{"formula": "adsorbate-free Cu (110) facet", "case": "surface Cu atom (bonded to 7 Cu, and to Cl of the adsorbate; 0.1 Å above the adsorbate-free surface's top heavy atom; one of 4 alike) beside the adsorbed product of the step MoCl5 → MoCl4* + Cl*, at a coverage of 0.93/nm²", "xc": "PBEsol ΔSCF on r2SCAN+rVV10 geometries", "remark": "its lab check passed, but had no case like this; the product may have lower forms", "Cu 2p3/2 core-level binding energy relative to E_F (calibrated against one experimental peak) [eV]": 932.43, "Cu 2p3/2 chemical shift referenced to the substrate's own Cu 2p3/2 line [eV]": -0.38}